First-principles data

HSE06 run on hexagonal NbRbS2 (space group P-6m2) finished: computed bandgap = 1.03 eV
r2SCAN run on monoclinic Al3GaO6 (space group Cm), temperature: 300, grain: 20 finished: phonon thermal conductivity along the c axis at 300 K from r2SCAN Boltzmann transport calculations = 20.20 W/(m K)
r²SCAN+rVV10 run on monoclinic Zr2InSe4 (space group P2/m) finished: net magnetic moment μ = 0.00 μ_B/atom
phonons at Γ and the response to a field (r²SCAN+rVV10) run on orthorhombic Sn4CaTe5 (space group Imm2), temperature: 600, bands: hse06, carriers: holes, doping: 19 finished: effective polar-optical-phonon (POP) energy = 15 meV
r2SCAN run on WC-type TaAs (11-20) finished: work function φ = 4.31 eV
r²SCAN, from the optical spectrum run on beta-USi2 (space group P6/mmm) finished: intraband plasma energy ħω_p = 3.87 eV
r2SCAN run on tetragonal Mg2Si5As8 (space group P-4) finished: net magnetic moment μ = 0.00 μ_B/atom
r²SCAN+rVV10 run on TiGeO3 (space group R3m) finished: net magnetic moment μ = 0.00 μ_B/atom
r2SCAN run on rhombohedral CuSbTe2 (space group R3m) finished: computed bandgap = 0.18 eV
HSE06+D3 run on triclinic B6O7N5H11 (space group P-1) finished: computed bandgap = 6.26 eV
r2SCAN run on hexagonal Hf2B2N (space group P-6m2) finished: shear modulus = 203 GPa, modulus of elasticity in tension = 483 GPa
r2SCAN run on orthorhombic GaNi2Sc7 (space group Cmc2_1) finished: net magnetic moment μ = 0.27 μ_B/atom
r2SCAN run on orthorhombic Mn6Cu2LiTe9 (space group Pmmn) finished: heat of formation = -0.45 eV/atom
phonons alone in r²SCAN, at 300 K run on beta1-AlCu3 (space group Fm-3m) finished: conduction-electron mean free path at 300 K calculated with r2SCAN plus any correction for spin-orbit interaction = 16.7 nm, resistivity due to electron-phonon scattering at 300 K = 4.42 μΩ-cm
r²SCAN+rVV10 run on rhombohedral Hf3MgS6 (space group R-3) finished: density ρ = 6.09 g/cm³, formation energy ΔEcp relative to the most competing phases = 25 meV/atom, E_coh per atom = 5.79 eV/atom, DOS at EF = 0.33 per eV per atom
HSE06 run on PbSb2O6-type SrSb2O6 finished: net magnetic moment μ = 0.00 μ_B/atom
r2SCAN run on tetragonal W3B4 (space group P-4m2) finished: net magnetic moment μ = 0.00 μ_B/atom
r²SCAN+rVV10 run on orthorhombic GeSe finished: computed bandgap = 0.09 eV [measured: band gap 1.08 eV (indirect)]
r²SCAN+rVV10 run on hexagonal TaC (space group P6_3/mmc) finished: bulk elastic modulus = 342 GPa [measured: TaC (rock salt, Fm-3m): bulk modulus 283 GPa (single crystal, from measured single-crystal elastic constants)]
r2SCAN run on YBO3 (space group R-3c), temperature: 300 finished: max. principal κL (300 K, BTE, r2SCAN) = 6.52 W/(m K), isotropic average of the lattice thermal conductivity tensor at 300 K without isotopic disorder (phonon Boltzmann equation, r2SCAN meta-GGA) = 6.60 W/(m K), r2SCAN BTE 4ph share of heat-carrying phonon scattering at T = 300 K = 7.7 %, r2SCAN BTE mean free path Λ50 at 50% thermal conductivity accumulation at 300 K = 17.0 nm, lattice thermal conductivity κa at 300 K from r2SCAN BTE calculations = 6.52 W/(m K), b-axis lattice thermal conductivity at 300 K from the Boltzmann transport equation with r2SCAN = 6.52 W/(m K)
r²SCAN+rVV10 with independent particles and HSE06's gap, where absorption reaches 1 per μm run on tetragonal InLiF2 (space group I4/mcm), gap: HSE06, wavelength: 589, thickness: 500 finished: E(α = 1 μm⁻¹) = 1.23 eV
perturbation theory (r²SCAN) run on orthorhombic Ga3Te2Se (space group Cmcm), temperature: 900, bands: hse06, carriers: electrons, doping: 19 finished: high-frequency dielectric constant ε∞ used in the AMSET calculation = 7.9
r2SCAN run on YMgB4 (space group Cmmm), (111) surface finished: surface formation energy = 2.07 J/m^2
r²SCAN+U run on perovskite TiFeO3 finished: net magnetic moment μ = 0.00 μ_B/atom